At the PET-OMat-S+D3(BJ) (machine-learned potential) level, Ga$_{8}$Te$_{2}$Se$_{3}$S$_{3}$ (space group P3m1, No. 156) shows a bulk modulus K of 31 GPa. At the HSE level, MoWSe$_{2}$Te$_{2}$ (space group P3m1, No. 156) (+3% biaxial strain in the (0001) plane, other dimensions held) shows a calculated E$_{g}$ (direct) of 1.319 eV. At the MACE-MPA-0 (machine-learned potential) level, rhombohedral AlLaO$_{3}$ (+2.25% uniaxial strain along [11-20]) shows an energy relative to the unstrained structure of 4.665 meV atom⁻¹ and a uniaxial stress (+ tensile, − compressive) of 6.215 GPa. According to MACE-MPA-0 (machine-learned potential), IrRu$_{3}$O$_{8}$ (space group C2/m, No. 12) (+0.75% biaxial strain in the (001) plane) has a cell volume per atom of 11.0 A^3/atom.